r2SCAN gives the (11-20) surface of wurtzite ZnS (P63mc) (7.7 Å film) an average nearest-neighbor distance of 2.269 Å, a separation of the film's two opposite outermost atomic planes of 5.961 Å and a minimum nearest-neighbour distance of 2.242 Å.

r2SCAN gives Al6AsP2Sb3(010) (Cm, #8) (18.6 Å slab) an ionization potential of 4.95 eV.

r2SCAN gives the (001) surface plane of anhydrite (anhydrous calcium sulfate) (7.0 Å slab) an average nearest-neighbor distance of 1.612 Å, a separation of the film's two opposite outermost atomic planes of 5.877 Å and a minimum nearest-neighbour distance of 1.456 Å.

optB86b-vdW gives a two-dimensional structure of TiPS3 (R-3, #148) (3L) a DOS at the Fermi level of 0.532 states/eV per atom and a spin polarization around the Fermi energy of 25.14 %.